Simulation summary

| compound | space group | case | theory | remark | result |
|---|---|---|---|---|---|
| Al3GaO6 | Cm | -4.5% biaxial strain in the (010) plane | r2SCAN meta-GGA | - | strain energy 56.35 meV atom⁻¹; mean in-plane stress (negative in compression) -21.40 GPa |
| hexagonal YZn₃PAs₂ | P-6m2 | +2.25% biaxial strain in the (11-20) plane, other dimensions held | PET-OMAD-S (machine-learned potential) | - | strain energy 10.12 meV atom⁻¹; mean in-plane stress (negative in compression) 2.727 GPa |
| WMoGe2Si2 | Amm2 | +1% biaxial strain in the (001) plane, other dimensions held | DFT (PBE) | - | strain energy 4.000 meV atom⁻¹; mean in-plane stress (negative in compression) 4.440 GPa |
| trigonal Cd₂Mg₆S₅Se₃ | P3m1 | +1.5% biaxial strain in the (0001) plane | PET-OMAD-S+D3(BJ) (machine-learned potential) | - | strain energy 2.908 meV atom⁻¹; mean in-plane stress (negative in compression) 1.309 GPa |
| cubic AgIn₅S₈ | - | +2% biaxial strain in the (001) plane | PW91 | - | strain energy 2.515 meV atom⁻¹; mean in-plane stress (negative in compression) 0.828 GPa |
| 2H-Ge | - | +1% uniaxial strain along [11-20] | DFT (PBEsol) | - | strain energy 0.868 meV atom⁻¹; axial stress under uniaxial loading (tensile positive) 1.176 GPa |
| tetragonal strontium titanium niobium oxide (Sr₂TiNbO₆) | P4/mmm | +2.4% biaxial strain in the (110) plane, other dimensions held | MACE-MPA-0 (machine-learned potential) | - | strain energy 17.47 meV atom⁻¹; mean in-plane stress (negative in compression) 8.437 GPa |
| rock-salt BaTe | - | -1.2% uniaxial strain along [001] | DFT (PBE) | - | strain energy 1.380 meV atom⁻¹; axial stress under uniaxial loading (tensile positive) -0.839 GPa |
| rhombohedral BiSbTe₃ | R3m | +0.75% uniaxial strain along [1-100] | PET-OMat-S+D3(BJ) (machine-learned potential) | - | strain energy 0.221 meV atom⁻¹; axial stress under uniaxial loading (tensile positive) 0.282 GPa |
| TiVO4 | I41md | +2.25% biaxial strain in the (001) plane | DFT (PBEsol) | doubtful | strain energy 11.39 meV atom⁻¹ |
| orthorhombic rubidium iron sulfide (RbFe₂S₃) | Cmcm | +1.6% uniaxial strain along [100] | MACE-MPA-0 (machine-learned potential) | - | strain energy 0.740 meV atom⁻¹; axial stress under uniaxial loading (tensile positive) 0.653 GPa |
| W2MoSi6 | C222 | +1.5% biaxial strain in the (001) plane | WC | - | strain energy 7.822 meV atom⁻¹; mean in-plane stress (negative in compression) 5.988 GPa |